At the PBEsol ΔSCF on r2SCAN+rVV10 geometries level, an O atom (in CH2O; bonded to C, and to Si of the surface) of reacted HCHO (inserted into a surface Si-Si bond) on Si(100)-(2×1), with one OH and one H on each dimer, and every OH on the same side of the row (coverage 0.85 per nm²) (remark: the surface is metastable, as it has a lower form; other products may be lower) shows an EB(O 1s) (adsorbate-free surface E_vac = 0, calibrated to one experimental line) of 536.33 eV.

At the HSE06 ΔSCF on r2SCAN+rVV10 geometries level, an O atom (bonded to Si and Ge of the surface) of reacted RuO4 (split into O2Ru (on Ge and Si), O (on Si) and O (on Ge and Si)) on OH/H-terminated Si₀.₅Ge₀.₅(100) (OH on Si and H on Ge of each dimer, alternating sides along the row) (areal coverage of 0.82 per square nanometer) (remark: its lab check passed, but had no case like this; one random arrangement of the alloy; other products may be lower) shows an EB(O 1s) (adsorbate-free surface E_vac = 0, calibrated to one experimental line) of 534.89 eV.

At the HSE06 ΔSCF on r2SCAN+rVV10 geometries level, a surface O atom (bonded to H and Zn, and to C of the adsorbate; donating an H bond to O; 0.7 Å above the adsorbate-free surface's top heavy atom) beside intact adsorbed C2H4 on hydroxylated (0001) slab of wurtzite ZnO (bridging OH: 5.6 nm⁻²) (areal coverage of 0.92 per square nanometer) (remark: the slab has an unscreened polarization field; the slab's own field lowers the top's lines by roughly 0.2 eV against the substrate's; a bond of the surface opens) shows an EB(O 1s) (adsorbate-free surface E_vac = 0, calibrated to one experimental line) of 535.31 eV and a ΔEB(O 1s) relative to the substrate line of 2.19 eV.

According to r2SCAN ΔSCF on r2SCAN+rVV10 geometries, an O atom (in C5H7CuO2; bonded to C and Cu; one of 2 alike) of the adsorbed product of the step Cu(acac)2 → Cu(acac)* + acac* on clean (111) surface of iridium (areal coverage of 0.98 per square nanometer) (remark: its lab check passed, but had no case like this; the product may have lower forms) has an EB(O 1s) (EF = 0, calibrated to one experimental line) of 530.98 eV.

At the PBEsol ΔSCF on r2SCAN+rVV10 geometries level, an O atom (bonded to H and C, and to Hf of the surface) of intact adsorbed MeOH on hydroxylated m-HfO₂(-111) with 2.3 terminal OH, 2.3 bridging OH and 2.3 H₂O per nm² (areal coverage of 0.76 per square nanometer) (remark: its lab check passed, but had no case like this) shows an EB(O 1s) (adsorbate-free surface E_vac = 0, calibrated to one experimental line) of 538.64 eV and a ΔEB(O 1s) relative to the substrate line of 3.76 eV.

According to r2SCAN ΔSCF, an O atom (bonded to 3 Zr at 2.15 to 2.46 Å and 1 Pt at 2.16 Å; 2.2 Å into the amorphous ZrO2 from the electrode's outer plane) in a stack of a-ZrO₂ with Pt(111) top and bottom electrodes (remark: atoms' shifts narrowly missed their lab check; one small model of the interface; the oxide's binding energies are probably too high) has an O 1s core-electron binding energy (CEBE) from the Fermi level, with one-line calibration to experiment of 529.51 eV.

At the r2SCAN ΔSCF on r2SCAN+rVV10 geometries level, a surface O atom (bonded to Ga and Zn, and to Ta of the adsorbate; 0.9 Å below the adsorbate-free surface's top heavy atom) beside the adsorbed product of the step O-Ta(NtBu)(NEt2)2* + H2O → O-Ta(NtBu)(NEt2)(OH)* + HNEt2 (earlier: Ta(NtBu)(NEt2)3 binds at O-H and loses NEt2 as HNEt2) on a-InGaZnO₄ with OH coverage of 6.9 nm⁻² (areal coverage of 0.86 per square nanometer) (remark: its lab check passed, but had no case like this; one small patch, and a learned potential made the glass; the surface is metastable, as it has a lower form; the product may have lower forms) shows an EB(O 1s) (adsorbate-free surface E_vac = 0, calibrated to one experimental line) of 534.73 eV, a ΔEB(O 1s) relative to the substrate line of 0.18 eV, an O 1s initial-state shift vs. the substrate line of -0.23 eV and a final-state contribution to the O 1s core-level shift relative to the substrate peak of 0.41 eV.

According to r2SCAN ΔSCF on r2SCAN+rVV10 geometries, an O atom (in HO2; bonded to O, and to Ti of the surface; accepting an H bond from O) of the adsorbed product of the step OH* + H2O2 → OOH* + H2O on hydroxylated (001) face of anatase-phase TiO₂ bearing 4.7 terminal OH groups per square nanometer (areal coverage of 0.78 per square nanometer) (remark: the real surface's full reconstruction is left out; the product may have lower forms; less sure, as electrons probably drifted into a level that the hole pulls down) has an EB(O 1s) (adsorbate-free surface E_vac = 0, calibrated to one experimental line) of 537.97 eV, a ΔEB(O 1s) relative to the substrate line of 2.32 eV and a final-state contribution to the O 1s core-level shift relative to the substrate peak of 0.95 eV.

At the HSE06 ΔSCF on r2SCAN+rVV10 geometries level, a surface O atom (bonded to H and Zr; accepting an H bond from O; 0.4 Å above the adsorbate-free surface's top heavy atom) beside intact adsorbed EtCOOH on hydroxylated monoclinic ZrO2(-111), with 4.5 bridging OH per nm² (coverage 0.75 per nm²) (remark: its lab check passed, but had no case like this; at best metastable, as a reacted form is lower; a bond of the surface opens) shows an EB(O 1s) (adsorbate-free surface E_vac = 0, calibrated to one experimental line) of 536.39 eV and a ΔEB(O 1s) relative to the substrate line of 1.76 eV.

At the HSE06 ΔSCF on r2SCAN+rVV10 geometries level, a surface O atom (bonded to 2 H and La; donating 2 H bonds to O; 0.5 Å above the adsorbate-free surface's top heavy atom) beside reacted acetylacetone (enol) (split into C5H7O2 (on La) and H (on O)) on La₂O₃(0001) (hexagonal, hydroxylated, 10.0 OH/nm²) (areal coverage of 0.83 per square nanometer) (remark: its lab check passed, but had no case like this; one of several forms of this termination; the surface is metastable, as it has a lower form; other products may be lower; a little less sure, as it converged slowly) shows an EB(O 1s) (adsorbate-free surface E_vac = 0, calibrated to one experimental line) of 536.42 eV.

At the r2SCAN ΔSCF on r2SCAN+rVV10 geometries level, an O atom (in C2H6GaO3; bonded to O and C) of the adsorbed product of the step O-GaMe2* + O3 → O-GaMe(OOOMe)* (earlier: GaMe3 binds at O-H and loses Me as CH4) on hydroxylated β-Ga2O3(010), with 5.8 terminal OH and 5.8 bridging OH per nm² (coverage 0.73 per nm²) (remark: its lab check passed, but had no case like this; the product may have lower forms; less sure, as electrons probably drifted into a level that the hole pulls down) shows an EB(O 1s) (adsorbate-free surface E_vac = 0, calibrated to one experimental line) of 538.82 eV, a ΔEB(O 1s) relative to the substrate line of 3.08 eV and a final-state contribution to the O 1s core-level shift relative to the substrate peak of 0.75 eV.

At the r2SCAN ΔSCF on r2SCAN+rVV10 geometries level, a surface O atom (bonded to Si, and to Mn of the adsorbate; 0.4 Å below the adsorbate-free surface's top heavy atom) beside the adsorbed product of the step O-Mn(EtCp)* + H2O → O-Mn(OH)* + EtCpH (earlier: Mn(EtCp)2 binds at O-H and loses EtCp as EtCpH) on (101) face of alpha-cristobalite SiO₂ carrying 4.9 hydroxyls per square nanometre as single silanols (areal coverage of 0.61 per square nanometer) (remark: its lab check passed, but had no case like this; the product may have lower forms) shows an EB(O 1s) (adsorbate-free surface E_vac = 0, calibrated to one experimental line) of 536.55 eV, a ΔEB(O 1s) relative to the substrate line of -1.43 eV, an O 1s initial-state shift vs. the substrate line of -0.98 eV and a final-state contribution to the O 1s core-level shift relative to the substrate peak of -0.45 eV.